Calculated properties

## tetragonal TaNbSn(100) surface (space group I4mm), 12.3 Å film
PET-MAD-S 1.6 (machine-learned potential) results
E_surf: 2.27 J/m²

## cubic TiMo₆Al (space group Pm3̄), Ge_Al defect, 1 in 4
GGA-PBEsol results
D(E) averaged from about 0.4 eV below to about 0.4 eV above EF: 0.694 states/eV per atom

## orthorhombic ordered LaScHf₀.₅Zr₀.₅Pt₂ (space group C222)
vdW-DF-cx results
atomic volume: 22.5 Å³ per atom

## Bi2TeSe3Cl8 (space group P1)
r2SCAN+D3(BJ) results
atomic volume: 30.6 Å³ per atom

## monoclinic Ta₈NbV₅ (space group Pm)
GGA-PBEsol results
atomic volume: 16.0 Å³ per atom

## In2GaP3 (space group Pmn21)
DFT-LDA results
theoretical maximum gap around the Fermi energy: 0.590 eV
theoretical HOMO-LUMO gap: 0.590 eV

## rhombohedral Sr₃ScRhO₆ (space group R3̄c), Pd_Rh defect, 1 in 4
r²SCAN results
net μ_spin per cell: 1 Bohr magnetons
largest atomic spin magnetic moment: 0.598 Bohr magnetons

## Sr2Au4Al3Ge (space group P-4m2), neutral Al vacancy (4-fold site), 40-atom cell
HSE12s results
D(E) averaged from about 0.4 eV below to about 0.4 eV above EF: 0.352 states/eV per atom

## tetragonal Au₉CuIn₂ (space group P4/mmm), Ag_Au defect (site 4 of 4), 1 in 18
MACE-MPA-0 (machine-learned potential) results
ΔE_sub: -0.04 eV

## orthorhombic LaPtGa₂(001) surface (space group Cmcm), 8.6 Å film
HSE results
E_vac − EF: 3.83 eV

## HfZrTi2N4 (space group R-3m), neutral H interstitial, 32-atom cell, from the pure elements
r²SCAN results
defect formation enthalpy ΔHf: 1.79 eV

## monoclinic Ga₈Al₃(100) surface (space group C2/m), 8.5 Å film
r2SCAN+SOC results
remark: doubtful: the cells may differ in a second way, such as a distortion that only some of them made, so their differences needn't come from the stated change
E_vac − EF: 4.42 eV

## PbFCl-type CeOCl (space group P4/nmm)
GGA-PBEsol results
net magnetic moment μ: 0.33 μ_B/atom

## MgSc3In2 (space group P-3m1), (10-10) surface, 12.9 Å film
r2SCAN+D3(BJ) results
E_vac − EF: 3.59 eV

## Hf3Se (space group Cmcm), (110) surface, 10.1 Å film
r²SCAN results
avg. NN distance rNN: 2.729 angstrom
slab thickness between the outermost nuclei: 8.989 angstrom
minimum interatomic distance: 2.686 angstrom

## tetragonal Hf₅Te₄ (space group I4/m), Na_Hf defect (12-fold site), 1 in 15
GGA-PBEsol results
ΔE_sub: 1.86 eV

## tetragonal Hf₄Mn(110) surface (space group I4/m), 10.9 Å film
DFT-LDA results
D(E) averaged from about 0.2 eV below to about 0.2 eV above EF: 1.202 states/eV per atom

## triclinic Li₆CuB₄O₁₀ (space group P1)
PBEsol+DMFT results
maximum PM-phase persistent d-shell moment: 0.844 Bohr magnetons
maximum instantaneous local moment of a d shell: 0.932 Bohr magnetons

## triclinic Sc₁₄Hf₁₄Ir₁₉Pd₂ (space group P1), far pair
r²SCAN results
remark: doubtful: the cells may differ in a second way, such as a distortion that only some of them made, so their differences needn't come from the stated change
pair interaction energy (negative = attractive): -0.101 eV

## VMo3Ga2C2 (space group P3m1)
GGA-PBEsol results
bulk elastic modulus: 198 GPa

## tetragonal PtCuGa₄(101) surface (space group P4/mmm), 13.5 Å film
HSE results
remark: doubtful: it includes the strain energy of another functional's geometry
E_surf: 0.99 J/m²

## NiSe2 (space group P-3m1), sheet, 2 layers
r²SCAN results
theoretical band gap: 0.00 eV

## Hf3Zr2S9Te (space group Cm), sheet, 1 layer
rVV10 results
EA: 5.18 eV

## Cd2TaNbO7 (space group Cm)
GGA-PBEsol results
theoretical band gap: 3.24 eV